First-principles data

At the DFT (PBE) level, tetragonal Lu2Pd4SnZn in P4/mmm shows a bulk elastic modulus of 113 GPa.
At the r2SCAN meta-GGA level, orthorhombic Ni3Y2 in Cmce shows a bulk elastic modulus of 106 GPa.
According to r2SCAN meta-GGA, monoclinic CN2NbTa5 in Cm has a bulk elastic modulus of 290 GPa.
According to DFT (PBE), tetragonal GdMg2Yb2 in I4/mmm has a bulk elastic modulus of 28 GPa.